{"formula": "orthorhombic CaSrTi2O6", "sg": "No. 38", "xc": "rigid-ion Morse (force field)", "remark": "doubtful", "average volume per atom [Å^3/atom]": 12}